Calculated properties

1. GeSe in the amorphous state, reaction Ge-Ge + H2O → Ge-OH + H-Ge of one molecule with one Ge-Ge bond, transition state at a representative Ge–Ge bond (2.56 Å), attacked Ge environment 1 Se + 2 Ge, leaving Ge environment 1 Se + 3 Ge at 98°, 128° and 132° to the bond: r2SCAN+rVV10 (remark: a learned potential made the glass; the attacked bond doesn't fully break) partial-Hessian imaginary frequency (remaining host atoms fixed) 1149 cm-1, distance d between the Ge at the site of attack and the leaving Ge 2.44 angstrom, Ge–O_mol distance at the attacked Ge 1.93 angstrom, interatomic distance between the reacting molecule's O and the migrating H 1.45 angstrom, distance between the leaving Ge and the transferred H 1.73 angstrom
2. amorphous LaAlO3, reaction La-O + H2 → La-H + H-O of one molecule with one La-O bond, at one 2.64 Å bond picked as typical, with the attacked La bonded to 7 O, and the leaving O to 2 Al and 1 La at angles of 92° and 113° to the bond, at the transition state: r2SCAN+rVV10 (remark: a learned potential made the glass; other bonds change too; the attacked bond doesn't fully break) partial-Hessian imaginary frequency (remaining host atoms fixed) 162 cm-1, La···O separation of the attacked centre and the leaving atom 2.96 angstrom, La(attacked)–H(attacking, from the molecule) distance 2.36 angstrom, distance of the transferred hydrogen from the incoming molecule's attacking hydrogen 2.18 angstrom, distance between the leaving O and the transferred H 0.98 angstrom